Compound, Space group, System, Functional, Remark, Result
In4N3P, "Pm, monoclinic", -, GGA-PBEsol, -, formation energy 0.04 eV/atom
In2AuSn2, "P3m1, trigonal", -, GGA-PBEsol, without LO-TO splitting, highest zone-center phonon frequency 136 cm-1
MgHg4SeTe4, "Imm2, orthorhombic", pressure: 1 GPa, GAM, without LO-TO splitting, highest zone-center phonon frequency 238 cm-1
TiNb3C4, "Pm-3m, cubic", -, r²SCAN, without LO-TO splitting, highest zone-center phonon frequency 604 cm-1